r²SCAN predicts that HfZrGe (P4/nmm) has a formation energy of -0.68 eV/atom. r²SCAN predicts that Si₃P₄ (Fd3̄m) has a formation energy of -0.01 eV/atom.